Simulation summary

formula; space group; system; functional; remark; maximum local spin moment [μB]
CuCrS2; R3m; (11-20) surface, 6.9 Å film; PBEsol; -; 2.743
orthorhombic EuI2 (europium iodide); Pnma; (0 0 1) face, 8.2 Å slab; HISS; -; 6.975
monoclinic NaNiO2 (sodium nickel oxide); P21/c; (0 1 0) face, 9.0 Å slab; r2SCAN; -; 1.455
Cs2RuF2I3Br; Fmm2; -; r2SCAN; -; 1.663
orthorhombic V3O7 (vanadium oxide); Pmmn; -; LDA; doubtful: the moment doesn't fit the electron count, so bands are partly filled on this k-mesh; 0.473
orthorhombic BaCu3O4 (barium copper oxide); Cmmm; -; r2SCAN+rVV10; -; 0.568
monoclinic FLuO3Se; P21/m; substitutional Br on the O site (3-fold site), substitution level 1/12; HSE06; doubtful: differences from other cells or methods may come from unequal k-meshes, smearings or other settings; 0.180
cubic LaFeF6 (lanthanum iron fluoride); Fm-3m; (0 0 1) face, 12.8 Å slab; r2SCAN; -; 4.191
monoclinic Sr2FeTaO6 (strontium iron tantalum oxide); P21/c; (0 1 0) face, 5.6 Å slab; PBEsol; not the ground state; 3.571
orthorhombic La2CoO4; Cmce; N substituting for O (6-fold site), 1 in 16; HSE03; -; 2.561
Ba3Fe2InO9; P-3m1; neutral Fe vacancy, 30-atom cell; r2SCAN; -; 2.660
monoclinic CuO4S; P21/m; two-dimensional crystal, 2-layer; r2SCAN+D3(BJ); not the ground state; 0.670
tetragonal Fe2HfF8 (iron hafnium fluoride); I-42m; (1 1 0) face, 3.5 Å slab; r2SCAN; -; 3.400
monoclinic AsFeO4; P21/c; (0 0 1) face, 11.0 Å slab; r2SCAN; not the ground state; 3.969
orthorhombic SrCrMn2F8 (strontium chromium manganese fluoride); Cmmm; (1 0 0) face, 3.5 Å slab; r2SCAN; not the ground state; 4.337
tetragonal Li3UO4 (lithium uranium oxide); I4/mmm; (1 0 0) face, 4.4 Å slab; HSE06; -; 1.083